{"compound": "LuNi2B2C (lutetium nickel borocarbide)", "space_group": "I4/mmm", "system": "Cu_Ni center, 25% Cu-doped", "method": "optB86b-vdW", "remark": "doubtful: the average over energy may be far from the value at the Fermi level itself, and can even change the other way", "density of states within about 0.4 eV of the Fermi energy [states/eV per atom]": 0.452}
{"compound": "TiTaC2", "space_group": "P4/mmm", "system": "Nb substituting for Ti, 1 in 8", "method": "DFT (r2SCAN)", "density of states within about 0.4 eV of the Fermi energy [states/eV per atom]": 0.283}